{"formula": "α-cristobalite SiO2(101) surface with 4.9 single silanol groups/nm²", "case": "reaction O-H* + O-Mg(C5H5)* → (O)2Mg* + CpH (later ligand exchange; following O-H* + MgCp2 → O-Mg(C5H5)* + CpH; the grafted Mg is bonded to one O and one OH of the surface), cell area 1.63 nm²", "xc": "r2SCAN+rVV10", "remark": "may be largely strain", "Mg–O interatomic distance for the new bond in the product structure [Å]": 1.90}